Simulation summary

monoclinic C4H3KN2O2S (P2/c, #13) / r²SCAN+rVV10 / m_e* 8.40 mₑ
monoclinic O9RhSe3 (Cc, #9) / r²SCAN / m_e* 9.20 mₑ
PdO2 (P42/mnm) / HSE / m_e* 0.23 mₑ
KMg4Bi3 (P4/mmm) / r²SCAN+rVV10 / m_e* 0.41 mₑ
triclinic CuO10U3 (P-1, #2) / r²SCAN / m_e* 9.50 mₑ
monoclinic Ca3Na2S6U (C2/m, #12) / r²SCAN / m_e* 7.60 mₑ
orthorhombic Cu2O5Yb2 (Pna2_1, #33) / r²SCAN / m_e* 23.00 mₑ
tetragonal Cu2NdO2Se2Tb (P4mm, #99) / r²SCAN / m_e* 0.30 mₑ
LiLaW2O8 (P-1) / r²SCAN / m_e* 8.30 mₑ
tetragonal Ag2I4Po (I4/m, #87) / r²SCAN+rVV10 / m_e* 0.84 mₑ
Tl4HoEr3S8 (R-3m) / r²SCAN+rVV10 / m_e* 0.91 mₑ
monoclinic BaO10P2V2 (P2_1/c, #14) / r²SCAN+U / m_e* 27.00 mₑ
tetragonal FrRb2TaTe4 (I-42m, #121) / r²SCAN+rVV10 / m_e* 0.89 mₑ
monoclinic HO5STb (P2_1/c, #14) / r²SCAN / m_e* 3.40 mₑ
antifluorite Li2Te (Fm-3m) / r²SCAN / m_e* 0.36 mₑ
orthorhombic K2O5OsSr (Immm, #71) / r²SCAN / m_e* 1.20 mₑ